DFT results

We ran transition-state theory on rev-vdW-DF2//r²SCAN+rVV10 on the reaction C2H5O* → C2H5* + O* at a full inhibitor layer of ethanol (bound by EtOH → C2H5O* + ½ H2; 6.7 per nm²) on bare (100) face of TiN (1.78 nm² cell) (remark: r2SCAN+rVV10 missed its lab check on layers' densities and losses; the product can fall back, so it assumes a further step that takes 1 s; the products may lie far above their lowest places; with estimated vibrations) and found that its log10 of the net rate per site in s⁻¹, ignoring competing reactions (150 °C) is -10.0, its log10 of the net rate per site in s⁻¹, ignoring competing reactions (250 °C) is -7.9, its log10 of the net rate per site in s⁻¹, ignoring competing reactions (350 °C) is -6.6 and its log10 of the net rate per site in s⁻¹, ignoring competing reactions (450 °C) is -5.6.

We ran transition-state theory on optB88-vdW//r²SCAN+rVV10 on the reaction MoOCl4 → MoOCl3* + Cl* (with one of the surface's O pulled off it and onto the Mo in the product's settled form) on amorphous HfO2 with 6.7 F per nm² (1.19 nm² cell, gas at 10 Pa) (remark: r2SCAN+rVV10 missed its lab check on sticking probabilities; a lower path may exist; an unconfirmed saddle; one patch of a glass that a learned potential made; the slab has a lower form; with estimated vibrations) and found that its Arrhenius activation energy of the reaction from the adsorbed state (250 °C) is 0.94 eV, its log10 of the rate constant of the reaction from the adsorbed state in s⁻¹ (250 °C) is 3.8, its log10 of the reverse rate constant in s⁻¹ (250 °C) is 0.6 and its log10 of the forward rate per site in s⁻¹, ignoring the reverse reaction (250 °C) is 3.5.

When H2 adsorbed on β-Si3N4(0001) with 6.0 OH and 6.0 NH per nm², carrying the product of O-H* + Mo(PhEt)2 → O-Mo(PhEt)(PhEt·H)* (1.50 nm² cell) is calculated with transition-state theory on optB88-vdW//r²SCAN+rVV10 (remark: not checked against measurements; the reference surface relaxed to a lower form; the slab has a lower form), the Arrhenius activation energy of molecular desorption (250 °C) is 0.01 eV, the log10 of the rate constant of molecular desorption in s⁻¹ (150 °C) is 12.6, the log10 of the rate constant of molecular desorption in s⁻¹ (250 °C) is 12.7, the log10 of the rate constant of molecular desorption in s⁻¹ (350 °C) is 12.7 and the log10 of the rate constant of molecular desorption in s⁻¹ (450 °C) is 12.7.

We ran optB88-vdW//r²SCAN+rVV10 on the reaction O-H* + Ru(chd)(CO)3 → O-Ru(CO)3(chd·H)* (Ru(chd)(CO)3 = tricarbonyl(1,3-cyclohexadiene)ruthenium) on Ru(0001) surface covered by disordered RuO₂ with 3.8 OH/nm² (Ru native-oxide model) (1.57 nm² cell) (remark: r2SCAN+rVV10 missed its lab check on barriers; a lower, reacted state exists; its electronic state is in doubt; one patch of a glass that a learned potential made; other bonds change too) and found that its activation barrier (from the adsorbed state) is 1.26 eV.

We ran optB88-vdW//r²SCAN+rVV10 on MoO2Cl2 adsorbed on a full inhibitor layer of aniline (bound by aniline + OH* → C6H6N* + H2O; 3.6 per nm²) on w-CoO(0001) with a bridging OH density of 5.7 × 10¹⁴ cm⁻² (Co native oxide model) (1.40 nm² cell) (remark: not checked against measurements; includes a rearrangement of the surface; this method nearly closes the oxide's gap) and found that its molecular adsorption energy (negative if bound) is -2.09 eV.

We ran ωB97M-V//r²SCAN+rVV10 on bis(N,N'-diisopropylacetamidinato)manganese adsorbed on a full inhibitor layer of (dimethylamino)trimethylsilane (bound by SiMe3(NMe2) + H* → SiC3H9* + C2H7N; 2.8 per nm²) on a-SiO₂ (4.1 OH/nm²) (1.45 nm² cell) (remark: not checked against measurements; one patch of a glass that a learned potential made; the slab has a lower form) and found that its molecular adsorption energy (negative if bound) is -1.07 eV.

We ran transition-state theory on optB88-vdW//r²SCAN+rVV10 on the reaction MoF6 → MoF5* + F* on Ru(0001), with a full layer of H in fcc hollows (1.01 nm² cell, gas at 10 Pa) (remark: r2SCAN+rVV10 missed its lab check on sticking probabilities; a structure isn't fully relaxed; another reaction may be faster; the saddle may be that of another motion) and found that its Arrhenius activation energy of the reaction from the adsorbed state (250 °C) is 1.66 eV, its log10 of the rate constant of the reaction from the adsorbed state in s⁻¹ (250 °C) is -2.7 and its log10 of the forward rate per site in s⁻¹, ignoring the reverse reaction (250 °C) is -8.6.

We ran r²SCAN+rVV10 on the reaction Ru(chd)(CO)2* + H2 → Ru(chd)(CO)2(H2) (which leaves the surface) on amorphous Ta₂O₅ (4.7 OH·nm⁻²) following chemisorption of Ru(chd)(CO)₃ as Ru(chd)(CO)₂* + CO (1.27 nm² cell) (remark: one patch of a glass that a learned potential made; the precursor's own reaction is doubtful; the saddle may be that of another motion; the slab has a lower form) and found that its Ru-H distance at the transition state (a bond that the reaction forms) is 2.90 Å, its Ru-O distance at the transition state (a bond that the reaction breaks) is 3.02 Å, its lower bound on the transition state's imaginary frequency is 134 cm-1 and its zero-point correction to the transition-state energy (relative to the separated reactants) is 0.04 eV.

We ran transition-state theory on HSE06-D3(BJ)//r²SCAN+rVV10 on the reaction Ru(acac)2* + H2 → RuH(acac)* + Hacac on amorphous MoO3 with 4.1 OH per nm² (a model of molybdenum's native oxide), carrying the product of O-H* + Ru(acac)3 → O-Ru(acac)2* + Hacac (1.46 nm² cell, gas at 10 Pa) (remark: not checked against measurements; one patch of a glass that a learned potential made; the precursor's own reaction is doubtful) and found that its log10 of the net rate per site in s⁻¹, ignoring competing reactions (150 °C) is -14.8, its log10 of the net rate per site in s⁻¹, ignoring competing reactions (250 °C) is -11.5, its log10 of the net rate per site in s⁻¹, ignoring competing reactions (350 °C) is -9.3 and its log10 of the net rate per site in s⁻¹, ignoring competing reactions (450 °C) is -7.6.

When MoO2Br2 adsorbed on bare W(110) (1.13 nm² cell, gas at 10 Pa) is calculated with transition-state theory on optB88-vdW//r²SCAN+rVV10 (remark: not checked against measurements; a lower, reacted state exists), the log10 of the equilibrium fractional coverage by the intact molecule, ignoring reactions (250 °C) is 0.0.

We ran transition-state theory on r²SCAN+rVV10 on the reaction O-H* + AlMe2(OiPr) → O-AlMe(OiPr)* + CH4 (AlMe2(OiPr) = isopropoxodimethylaluminium) at a full inhibitor layer of (dimethylamino)trimethylsilane (bound by SiMe3(NMe2) + H* → SiC3H9* + C2H7N; 2.7 per nm²) on a-Al₂O₃ (7.2 OH/nm²) (1.11 nm² cell, gas at 10 Pa) (remark: not checked against measurements; one patch of a glass that a learned potential made; the slab has a lower form; with estimated vibrations) and found that its log10 of the prefactor of the reaction from the adsorbed state in s⁻¹ (250 °C) is 11.7 and its log10 of the rate constant of the reaction from the adsorbed state in s⁻¹ (250 °C) is -0.3.

We ran optB88-vdW//r²SCAN+rVV10 on the reaction N-H* + HfCl4 → N-HfCl3* + HCl at a full inhibitor layer of butanethiol (bound by BuSH + NH2* → C4H9S* + NH3; 3.4 per nm²), less one molecule per cell, on Si(100)(2×1) saturated with one NH₂/H pair per dimer (all NH₂ on one side of the row) (1.18 nm² cell) (remark: not checked against measurements) and found that its reaction energy (from the separated reactants to the adsorbed products) is -0.26 eV and its reaction energy (from the separated reactants to the separated products) is 0.11 eV.

We ran optB88-vdW//r²SCAN+rVV10 on the reaction [C6H5O]* + HfCl4 → Cl* + [C6H5O]HfCl3 at a full inhibitor layer of phenol (bound by phenol → C6H5O* + ½ H2; 4.7 per nm²) on clean (111) surface of copper (1.48 nm² cell) (remark: not checked against measurements) and found that its reaction energy (from the separated reactants to the adsorbed products) is -1.15 eV and its reaction energy (from the separated reactants to the separated products) is -0.23 eV.

We ran transition-state theory on optB88-vdW//r²SCAN+rVV10 on the reaction [C6H6N]* + Ru(tmm)(CO)3 → [C6H6N]Ru(tmm)(CO)2* + CO (Ru(tmm)(CO)3 = tricarbonyl(trimethylenemethane)ruthenium) at a full inhibitor layer of aniline (bound by aniline → C6H6N* + H*; 3.6 per nm²), less one molecule per cell, on pristine Si–Co–Si trilayer-terminated CoSi₂(111) (1.10 nm² cell, gas at 10 Pa) (remark: not checked against measurements; with estimated vibrations) and found that its Arrhenius activation energy of desorption of the gaseous product (250 °C) is 1.43 eV and its log10 of the rate constant of desorption of the gaseous product in s⁻¹ (250 °C) is 2.6.

We ran r²SCAN+rVV10 on the reaction MoO2Cl2 → MoO2Cl* + Cl* on OH-terminated hexagonal La₂O₃(0001) at a coverage of 10.0 OH nm⁻² (1.20 nm² cell) (remark: this method missed its lab check on barriers; a higher saddle may lie on the way; an unconfirmed saddle; other bonds change too; the slab has a lower form; the surface has many forms, and lower ones may exist) and found that its transition-state energy (relative to the separated reactants) is -3.05 eV.

We ran RPBE//r²SCAN+rVV10 on the reaction Ru(EtCp)2 → Ru(EtCp)* + EtCp* (Ru(EtCp)2 = bis(ethylcyclopentadienyl)ruthenium) on clean (111) surface of rhodium (0.99 nm² cell) (remark: not checked against measurements; its electronic state is in doubt; r2SCAN+rVV10's magnetism here may be an artefact) and found that its reaction energy (from the separated reactants to the adsorbed products, with the surface annealed) is -0.09 eV.

When the reaction Ge-H* + MoOCl4 → Ge-(MoOCl4·H)* on Ge(100) (2×1) reconstructed surface with every dimer atom capped by one H (1.28 nm² cell, gas at 10 Pa) is calculated with transition-state theory on rev-vdW-DF2//r²SCAN+rVV10 (remark: this method missed its lab check on sticking probabilities; a higher saddle may lie on the way; an electron probably moves on adsorption; with estimated vibrations), the log10 of the rate constant of the reaction from the adsorbed state in s⁻¹ (250 °C) is 2.9.